First-principles data

When the gas-phase ion-pair formation e⁻ + InCl2(OEt) → InCl2⁻ + OEt⁺ (rearranged) + e⁻ is calculated with r²SCAN-D4//ωB97X-D3(BJ) (remark: not checked against measurements), the 0 K thermochemical threshold energy is 5.90 eV.
We ran binary-encounter-Bethe (BEB) theory on Hartree-Fock orbitals with an ωB97M-V threshold on gaseous HfCp2(OMe) (name: bis(cyclopentadienyl)(methoxo)hafnium) (remark: not checked against measurements; Hartree-Fock's electronic state may differ from DFT's) and found that its 8 eV total electron ionisation (EI) cross-section is 0.767 Å², its 10 eV total electron ionisation (EI) cross-section is 1.88 Å², its 12 eV total electron ionisation (EI) cross-section is 3.72 Å², its 15 eV total electron ionisation (EI) cross-section is 6.56 Å², its 20 eV total electron ionisation (EI) cross-section is 12.6 Å² and its 30 eV total electron ionisation (EI) cross-section is 21.6 Å².
When the gas-phase reaction Zn(dmap)2 + H2O → Zn(OH)(dmap) + Hdmap (dmap: 1-dimethylamino-2-propoxo) is calculated with transition-state theory on r²SCAN-D4//PBE0-D3(BJ) (remark: not checked against measurements; the saddle lies below the separated products; the reactants first form a complex; the barrier from the reactants' complex may be much higher), the log10 of the pseudo-first-order rate coefficient (s⁻¹) at 200 °C under 100 Pa of the co-reactant is 4.6, the log10 of the pseudo-first-order rate coefficient (s⁻¹) at 300 °C under 100 Pa of the co-reactant is 5.1 and the log10 of the pseudo-first-order rate coefficient (s⁻¹) at 400 °C under 100 Pa of the co-reactant is 4.7.
We ran ωB97M-V//ωB97X-D3(BJ) on gas-phase dissociative attachment (e + AlF₂(NH₂) → NH₂ + AlF₂⁻) (remark: not checked against measurements) and found that its 0 K thermochemical threshold energy is 2.59 eV.
When a single B-for-Ti substitution 4.7 Å under the terminating Si plane of C54 TiSi₂(111) (axes a < b < c, B relaxes off the site) is calculated with rev-vdW-DF2 (remark: the clean surface is partly reconstructed; metastable, as the impurity lies lower away from the site), the signed vertical distance of B above the clean slab's top atoms is -4.79 angstrom, the deviation of the boron atom from the regular lattice position is 1.13 angstrom, the nearest-neighbor B–Si distance is 2.10 angstrom, the nearest-neighbor B–Ti distance is 2.20 angstrom, the AIM atomic charge q_B is -1.16 e and the largest atomic displacement in the host lattice is 0.56 angstrom.
We ran r²SCAN ΔSCF on r²SCAN+rVV10 geometries on a Cl atom (in Cl3Hf; bonded to Hf; Cl-Hf 2.38 Å) of reacted HfCl4 (split into Cl3Hf (on Al and Ru) and Cl (on Al and Ru)) on bare RuAl(110) surface (coverage 1.00 per nm²) (remark: not checked against measurements; other products may be lower) and found that its Cl 2p3/2 binding energy shift relative to Cl bonded to Hf in gas-phase HfCl₄ (work function of the adsorbate-free surface added) is -2.77 eV, its Cl 2p3/2 binding-energy shift excluding final-state relaxation, relative to Cl bound to Hf in gaseous HfCl₄ and aligned to the vacuum level by adding the adsorbate-free work function is -0.43 eV and its final-state term of ΔBE(Cl 2p3/2) vs. Cl bonded to Hf in gas-phase HfCl₄, after adding the work function Φ of the adsorbate-free surface is -2.34 eV.
When PtAg₃ [Pm3̄m] is calculated with GGA-PBEsol (remark: not checked against measurements), the Sharvin conductance per unit area through the (001) plane is 0.736 ×10¹⁵ S/m², the Sharvin conductance per unit area through the (110) plane is 0.795 ×10¹⁵ S/m², the Sharvin conductance per unit area through the (111) plane is 0.779 ×10¹⁵ S/m² and the orientation-averaged ballistic conductance per unit area is 0.770 ×10¹⁵ S/m².
We ran r²SCAN on Al on Zr's site next to a vacancy of O in monoclinic ZrO2 [P21/c] (charge +1, on the O site with 3 Zr at 2.05 to 2.16 Å, atom: Zr with 6 O at 2.04 to 2.22 Å, 2.3 Å from the defect) and found that its ground-state q_Bader(Zr) is 2.60 e and its Bader charge difference Δq of Zr (defective minus pristine crystal) is -0.06 e.
We ran r²SCAN-D4//ωB97X-D3(BJ) on gaseous GaFI2 (name: fluorodiiodogallium) (remark: this method's mean absolute error is over its lab check's limit) and found that its IE_v is 9.61 eV.
When the gas-phase dissociative electron attachment e⁻ + YCl3(OMe2) → YCl2(OMe2)⁻ (as loosely held pieces) + Cl is calculated with ωB97M-V//ωB97X-D3(BJ) (remark: not checked against measurements), the 0 K thermochemical threshold energy is 5.06 eV.
We ran G0W0 from r²SCAN + r²SCAN relaxation energies on a Nb substitutional on Zr in ordered PbZr₀.₅Ti₀.₅O₃ [R3m] (remark: less sure for a partly filled d or f shell; a charge may not be stable; the host's gap is unsure; not converged with the cell's size; not checked against measurements) and found that its (+/0) CTL above the VBM is 3.80 eV.
We ran PBE0-D3(BJ)//ωB97X-D3(BJ) on the gas-phase formation of CuH and SiH₃SiH₂I from CuI and Si₂H₆ via ligand exchange (remark: not checked against measurements) and found that its 298 K reaction enthalpy is 80.8 kJ/mol.